We ran GGA-PBEsol on Ca2SnTe3 [Immm] (uniaxial [010] strain of -1%) (remark: doubtful) and found that its ε_s is 35.9.

We ran GGA-PBEsol on LaLuY2O6 [Pm] (uniaxial [100] strain of -1%) and found that its ε_s is 20.3.

We ran r²SCAN on YAP (YAlO3) (pressurized to 6 GPa) and found that its ε_s is 15.7. When YAlO3 (Pnma) at ambient pressure is measured, the static permittivity is 15.7 (at 10 GHz).

We ran r²SCAN on MgCaO2 [R-3m] (biaxially strained by -1.6% in the (0001) plane) and found that its ε_s is 12.0.